Computed values

[LAK on r2SCAN geometries] amorphous InGaZnO4 (cooled at 270 K/ps), O atom (bonded to 2 Ga and 2 Zn at 1.90 to 2.26 Å), defect-free, quenched sample 3 (remark: such values missed their lab check; a learned potential made the glass): C_Q (e²qQ/h) of ¹⁷O = 4.21 MHz